DFT results

Formula, Case, Functional, Bader effective charge of palladium in the ground state [e], "Bader charge on Pd in the core-hole state, including the charge of the hole [e]"
Pd(111) (clean surface), "surface Pd atom (bonded to 9 Pd, and to 2 C of the adsorbate; 0.1 Å above the adsorbate-free surface's top heavy atom; one of 2 alike) beside intact adsorbed pyridine, coverage 0.95 per nm²", r2SCAN on r2SCAN+rVV10 geometries, 0.07, 0.24